{"formula": "Hf3NSc", "sg": "Pmn21, orthorhombic", "case": "(001) slab", "xc": "r²SCAN", "surface formation energy [J/m^2]": 2.1}